DFT results

r2SCAN predicts that Ni4Al3Ge in Im-3m has a shear modulus μ of 71 GPa and a Young's modulus of 188 GPa.
r2SCAN+rVV10 predicts that W10Mo5Tc3SnSb in Amm2 (spin polarisation off) has an E_f of 0.02 eV atom⁻¹.